transition-state theory on r2SCAN+rVV10 run on a-HfO2 (6.7 OH/nm²), reaction O-H* + Ge2H6 → O-GeH3* + GeH4, 1.19 nm² periodic slab, gas held at 10 Pa (remark: this method missed its lab check on sticking probabilities; a higher saddle may lie on the way; an approximate top, which may be no true saddle; one patch of a glass that a learned potential made) finished: log10 of the net turnover frequency in s⁻¹ at 150 °C, neglecting competing reactions = -6.1, log10 of the net turnover frequency in s⁻¹ at 250 °C, neglecting competing reactions = -5.1, log10 of the net turnover frequency in s⁻¹ at 350 °C, neglecting competing reactions = -4.3, log10 of the net turnover frequency in s⁻¹ at 450 °C, neglecting competing reactions = -3.8